DFT results

[rev-vdW-DF2] reaction Rh(acac)(CO)2* + O* → Rh(CO)2* + CH3C(O)2CHC(CH3)O* on Rh(111), acac: acetylacetonate (remark: the saddle is only one stage's, and another may be higher; DFT didn't follow the whole path): transition-state Rh–O bond length for the bond being broken = 2.07 Å, carbon-oxygen distance in the activated complex (bond being formed) = 1.72 Å, ν‡ (magnitude of the imaginary frequency, fixed slab) = 327 cm^-1, Q_ads^TS (Bader, net) = -0.97 e, ΔZPE‡ (forward) = -0.03 eV